DFT results

compound & space group & system & method & remark & ε(0) & expt. \\
\hline
Li2AcBSe3S & Cm & - & r2SCAN meta-GGA & - & 11.4 & - \\
LaScIn2O6 & R-3 & +1.6% uniaxial strain along [11-20] & GGA-PBEsol & - & 16.7 & - \\
ScAlF6 & R-3 & - & GGA-PBEsol & - & 6.0 & - \\
Tl2O6BrCl & R3m & - & GGA-PBEsol & - & 18.4 & - \\
NaBaLaBr6 & P3 & - & r2SCAN meta-GGA & - & 10.1 & - \\
BaSr2Pb3S6 & C2/m & on the lattice of BaCa2Pb3S6 & r2SCAN meta-GGA & - & 24.8 & - \\
CsRbAgSb & P21/m & - & r2SCAN meta-GGA & - & 10.6 & - \\
zinc-blende GaN & F-43m & +3% shear strain between [110] and [001] & r2SCAN meta-GGA & - & 10.0 & unstrained GaN (zincblende, F-43m): static permittivity 9.3 \\
Ra2LaSbO6 & R-3 & -0.75% uniaxial strain along [11-20] & r2SCAN meta-GGA & - & 23.7 & - \\
BiSAt & P21/m & - & r2SCAN meta-GGA & - & 28.1 & - \\
SnSi7C8 & F-43m & - & GGA-PBEsol & - & 11.0 & - \\
Zn2Cd3SeS4 & Cm & - & GGA-PBEsol & doubtful & 9.9 & - \\
Sc2InAl2N5 & C2/m & - & r2SCAN meta-GGA & - & 43.7 & - \\
MgIn2Te4 & P-42m & - & GGA-PBEsol & doubtful & 12.4 & - \\
Mg2Cd4ZnS7 & R3m & - & GGA-PBEsol & - & 8.8 & - \\
LiCdP & R-3m & - & GGA-PBEsol & doubtful & 17.7 & - \\
Na2AcLuS4 & P2/m & - & GGA-PBEsol & - & 15.8 & - \\
Lu2C3N6 & C2/m & - & GGA-PBEsol & - & 11.3 & - \\
defect chalcopyrite CdAl2Se4 & I-4 & on the lattice of MgAl2Se4 & r2SCAN meta-GGA & - & 8.4 & - \\
Ag2ScInS4 & I-4 & +3.6% shear strain between [001] and [100] & GGA-PBEsol & - & 10.2 & - \\
KRbAl2Te4 & P2/m & - & r²SCAN+D3(BJ) & - & 10.4 & - \\
Sr2SiF8 & C2/m & - & r²SCAN+D3(BJ) & - & 5.8 & - \\
Li2Ba2ZrS5 & C2/m & - & r²SCAN+D3(BJ) & - & 30.8 & - \\
MgLa2HfO6 & R-3 & on the lattice of MgLa2GeO6 & LDA+U & - & 31.2 & - \\